DFT results

According to WC, Al4Mn (space group I4/m, tetragonal) has a N(E) within ~0.2 eV of EF of 0.515 states/eV per atom, a near-EF spin polarization of -27.98 % and a maximum local spin moment of 1.442 Bohr magnetons.

According to SCAN, AgRh2Ge (space group P4/mmm, tetragonal) (P4/mmm-ordered, unlike-pair fraction 33%) has a N(E) within ~0.4 eV of EF of 0.459 states/eV per atom.